DFT results

DFT-HSE06 predicts that Cs5Rb3F8 [R-3m] has a calculated least direct gap of 7.27 eV and a calculated band gap with spin-orbit coupling of 7.21 eV.
r2SCAN+rVV10 gives SrMg2Sb2 [P-3m1] a mean Bader basin volume (Sr) of 20.9 Å³, a mean Bader basin volume (Mg) of 7.7 Å³ and a mean Bader basin volume (Sb) of 56.9 Å³.